Simulation summary

[r2SCAN] ThAgPO (space group R-3m): electronic dielectric permittivity ε_el (r2SCAN meta-GGA) = 9.59
[r2SCAN] Tl4TiS4 (space group P-43m): electronic dielectric permittivity ε_el (r2SCAN meta-GGA) = 8.11
[r2SCAN] monoclinic CuSe4Tl2V (space group P2/c): electronic dielectric permittivity ε_el (r2SCAN meta-GGA) = 9.12
[r2SCAN] GeSiB5 (space group Cm): electronic dielectric permittivity ε_el (r2SCAN meta-GGA) = 9.25
[r2SCAN] rhombohedral AgNdS2 (space group R-3m): electronic dielectric permittivity ε_el (r2SCAN meta-GGA) = 7.34
[r2SCAN] trigonal CdPb2S3 (space group P3m1): electronic dielectric permittivity ε_el (r2SCAN meta-GGA) = 11.55
[r2SCAN] trigonal CaMg2Se3 (space group P-3m1): electronic dielectric permittivity ε_el (r2SCAN meta-GGA) = 5.59
[r2SCAN] cubic HgNa2Te (space group Fm-3m): electronic dielectric permittivity ε_el (r2SCAN meta-GGA) = 8.87
[r2SCAN] monoclinic Cu2Mg10Te24Zn13 (space group Pm): electronic dielectric permittivity ε_el (r2SCAN meta-GGA) = 6.79
[r2SCAN] LaAlGe3O9 (space group R-3): electronic dielectric permittivity ε_el (r2SCAN meta-GGA) = 3.65
[r2SCAN] tetragonal GaHgInP4Sn (space group I-4): electronic dielectric permittivity ε_el (r2SCAN meta-GGA) = 11.50
[r2SCAN] triclinic Hf4O37SZr16 (space group P1): electronic dielectric permittivity ε_el (r2SCAN meta-GGA) = 5.84
[r2SCAN] Ga2S3 (space group C2221): electronic dielectric permittivity ε_el (r2SCAN meta-GGA) = 5.77; vs observed: Ga2S3 (γ, F-43m): electronic permittivity = 5.8 (298 K, infrared reflectivity)
[r2SCAN] triclinic Al4Cd3Se15Zn7 (space group P1): electronic dielectric permittivity ε_el (r2SCAN meta-GGA) = 6.17
[r2SCAN] tetragonal Al2O5Sr3Te (space group P4/mmm): electronic dielectric permittivity ε_el (r2SCAN meta-GGA) = 4.45
[r2SCAN] rhombohedral Ca3Mg5S8 (space group R-3m): electronic dielectric permittivity ε_el (r2SCAN meta-GGA) = 4.87
[r2SCAN] monoclinic F16Ge2HfMoO2Te3 (space group C2): electronic dielectric permittivity ε_el (r2SCAN meta-GGA) = 3.18
[r2SCAN] rhombohedral BaCaIN (space group R3m): electronic dielectric permittivity ε_el (r2SCAN meta-GGA) = 5.45
[r2SCAN] Li3NbO4 (space group Pmn21): electronic dielectric permittivity ε_el (r2SCAN meta-GGA) = 3.07
[r2SCAN] K2Cu2HfTe4 (space group C222): electronic dielectric permittivity ε_el (r2SCAN meta-GGA) = 6.13
[r2SCAN] monoclinic AsS2SbSe (space group P21): electronic dielectric permittivity ε_el (r2SCAN meta-GGA) = 7.97
[r2SCAN] K2BiNbO6 (space group Pmc21): electronic dielectric permittivity ε_el (r2SCAN meta-GGA) = 5.96
[r2SCAN] alpha-quartz O2Si (space group P3221): electronic dielectric permittivity ε_el (r2SCAN meta-GGA) = 2.38; vs observed: electronic permittivity = 2.4 (α-quartz)
[r2SCAN] tetragonal Be3Te4Zn (space group I-42m): electronic dielectric permittivity ε_el (r2SCAN meta-GGA) = 7.13
[r2SCAN] Ba3Pb6Te2Se7 (space group P-31m): electronic dielectric permittivity ε_el (r2SCAN meta-GGA) = 10.11
[r2SCAN] glaserite-type Tl2MoO4 (space group P-3m1): electronic dielectric permittivity ε_el (r2SCAN meta-GGA) = 4.20
[r2SCAN] orthorhombic Al2BiLaO6 (space group Cmc21): electronic dielectric permittivity ε_el (r2SCAN meta-GGA) = 4.97
[r2SCAN] trigonal MoSSe (space group P-3m1): electronic dielectric permittivity ε_el (r2SCAN meta-GGA) = 12.34
[r2SCAN] monoclinic Ca2Li3N4P (space group C2/m): electronic dielectric permittivity ε_el (r2SCAN meta-GGA) = 4.69
[r2SCAN] trigonal Cu3KS2 (space group P-3m1): electronic dielectric permittivity ε_el (r2SCAN meta-GGA) = 5.34
[r2SCAN] orthorhombic ordered In0.25Ga0.75N (space group Pmn21): electronic dielectric permittivity ε_el (r2SCAN meta-GGA) = 5.95
[r2SCAN] trigonal Cd2F2S (space group P-3m1): electronic dielectric permittivity ε_el (r2SCAN meta-GGA) = 4.85